[vdW-DF-C09] ordered W0.5Mo0.5O3 [Amm2], [010], [001] shear strain component = +3.38%: elastic strain energy = 2.941 meV/atom, shear stress τ = 1.946 GPa
[PET-MAD-S 1.6 (machine-learned potential)] LaZr3Si4 [Pm]: K0 = 108 GPa
[r²SCAN] Ag2F3 [R-3c]: N(E) within ~0.2 eV of EF = 1.072 states/eV per atom
[vdW-DF-cx] PbGeSSe [R3m]: c33 = 84.74 GPa, c44 = 50.69 GPa, Poisson's ratio (Hill) = 0.250, polycrystalline longitudinal sound velocity = 3.957 km s⁻¹, transverse acoustic velocity vT in polycrystalline form = 2.284 km s⁻¹, Debye temperature (elastic) = 259.8 K
[LDA] cobalt aluminide (CoAl) [Cm]: N(E) within ~0.2 eV of EF = 0.834 states/eV per atom, largest on-site spin moment = 0.020 μ_B
[SCAN] vanadium aluminum carbide MAX phase [P6_3/mmc], (0001) in-plane biaxial strain of +1%: N(E) within ~0.2 eV of EF = 0.558 states/eV per atom
[PBE] hafnium nitride (HfN) [F-43m]: N(E) within ~0.2 eV of EF = 0.327 states/eV per atom, average vF = 7.368 10⁵ m/s
[MACE-MPA-0 (machine-learned potential)] ordered Mg0.5Zn0.5O [P3m1]: K0 = 126 GPa